Simulation summary

Al2BC (R-3m) was studied in r2SCAN meta-GGA, where its ΔE$_{f}$ equals 0.04 eV per atom. Rb$_{2}$GaCl$_{7}$ (P2$_{1}$/m) was studied in HSE06 hybrid DFT, where its ΔE$_{f}$ equals -1.40 eV per atom. Se$_{6}$Br$_{2}$ (C2) was studied in r2SCAN+rVV10, where its ΔE$_{f}$ equals -0.01 eV per atom. LaAcO$_{2}$Te (Cmcm) was studied in r2SCAN meta-GGA, where its ΔE$_{f}$ equals -3.29 eV per atom. Within r2SCAN meta-GGA, BaNi$_{2}$Al$_{9}$ (P6/mmm) is found to have a ΔE$_{f}$ of -0.40 eV per atom. When NaAlSiO4 (nepheline, P63) is measured, the formation enthalpy is -504 kcal/mol (298 K). NaAlSiO$_{4}$ (Pc) was studied in r2SCAN+rVV10, where its ΔE$_{f}$ equals -3.00 eV per atom. Within r2SCAN meta-GGA, Ac$_{2}$Th$_{2}$O$_{6}$Te (P4/nmm) is found to have a ΔE$_{f}$ of -3.74 eV per atom. KSrP (P-62m) was studied in r2SCAN meta-GGA, where its ΔE$_{f}$ equals -0.82 eV per atom.